Computed values

We ran optB88-vdW//r2SCAN+rVV10 on the reaction O-H* + Si(nPr)(OMe)3 → O-Si(nPr)(OMe)2* + MeOH (Si(nPr)(OMe)3 = trimethoxy(propyl)silane) on β-Si3N4(0001) with 6.0 × 10¹⁴ cm⁻² OH and 6.0 × 10¹⁴ cm⁻² NH (lateral cell area: 1.50 nm²) (remark: not checked against measurements; the slab has a lower form) and found that its reaction energy (from the separated reactants to the adsorbed products) is -0.98 eV, its reaction energy (from the separated reactants to the separated products) is -0.84 eV and its desorption energy of the gaseous product is 0.14 eV.

When the reaction C4H11O3Si* + H2O → Si(nBu)(OH)3 + OH* at a full inhibitor layer of butyltrihydroxysilane (bound by Si(nBu)(OH)3 + OH* → SiC4H11O3* + H2O; 4.2 per nm²) on amorphous HfO2 film surface with an areal OH density of 6.7/nm² (lateral cell area: 1.19 nm²) is calculated with rev-vdW-DF2//r2SCAN+rVV10 (remark: r2SCAN+rVV10 missed its lab check on layers' densities and losses; one patch of a glass that a learned potential made; the reference surface relaxed to a lower form), the reaction energy (from the separated reactants to the adsorbed products) is -0.09 eV, the reaction energy (from the separated reactants to the separated products) is 1.10 eV and the desorption energy of the gaseous product is 1.20 eV.

We ran rev-vdW-DF2//r2SCAN+rVV10 on the reaction [C5H4N]H* + HfCl4 → [C5H4N]HfCl3* + HCl at a full inhibitor layer of pyridine (bound by pyridine → C5H4N* + H*; 2.0 per nm²) on a-MoO3 with 4.1 OH/nm² (Mo native oxide model) (lateral cell area: 1.46 nm²) (remark: not checked against measurements; a structure isn't fully relaxed; one patch of a glass that a learned potential made) and found that its reaction energy (from the separated reactants to the separated products) is -0.12 eV.

When the reaction Si-H* + Hf(NEtMe)4 → Si-Hf(NEtMe)3* + HNEtMe (Hf(NEtMe)4 = tetrakis(ethylmethylamido)hafnium) on SiO2(101) (α-cristobalite, 4.9 Si-H/nm²) (lateral cell area: 1.63 nm²) is calculated with HSE06-D3(BJ)//r2SCAN+rVV10 (remark: not checked against measurements), the reaction energy (from the separated reactants to the adsorbed products) is -0.03 eV, the reaction energy (from the separated reactants to the separated products) is 0.20 eV and the desorption energy of the gaseous product is 0.24 eV.

When the reaction Si-H* + RuO4 → Si-(RuO4·H)* on silicon (100)-(2×1) surface in which every dimer carries one OH group and one hydrogen atom (OH always on the same side of the row) (lateral cell area: 1.18 nm²) is calculated with r2SCAN+rVV10 (remark: not checked against measurements; a structure isn't fully relaxed; its electronic state is in doubt; other bonds change too), the reaction energy (from the separated reactants to the adsorbed products) is -3.47 eV.

When the reaction C5H14NSi* → CH2* + C4H12NSi* at a full inhibitor layer of (dimethylamino)trimethylsilane (bound by SiMe3(NMe2) → SiC5H14N* + ½ H2; 2.0 per nm²) on bare Mo(110) (1.54 nm² cell) is calculated with r2SCAN+rVV10 (remark: this method missed its lab check on layers' densities and losses; the products may lie far above their lowest places), the reaction energy (to the adsorbed products) is -0.34 eV.

We ran optB88-vdW//r2SCAN+rVV10 on the reaction [C5H4N]* + Mo(cht)(CO)3 → [C5H4N]Mo(cht)(CO)2* + CO (Mo(cht)(CO)3 = tricarbonyl(cycloheptatriene)molybdenum) at a full inhibitor layer of pyridine (bound by pyridine → C5H4N* + ½ H2; 4.7 per nm²) on clean tungsten (110) surface (lateral cell area: 1.48 nm²) (remark: not checked against measurements; a spectator ligand has slipped on or left its metal) and found that its reaction energy (from the separated reactants to the adsorbed products) is 1.83 eV and its reaction energy (from the separated reactants to the separated products) is 2.03 eV.

When the reaction Ru(cymene)(chd) → Ru(cymene)* + chd (Ru(cymene)(chd) = (1,3-cyclohexadiene)(p-cymene)ruthenium) on wurtzite CoO(0001) with 5.7 bridging OH per nm² (a model of native cobalt oxide) (lateral cell area: 1.40 nm²) is calculated with r2SCAN+rVV10 (remark: not checked against measurements), the reaction energy (from the separated reactants to the adsorbed products) is -0.12 eV, the reaction energy (from the separated reactants to the separated products) is 0.61 eV and the desorption energy of the gaseous product is 0.73 eV.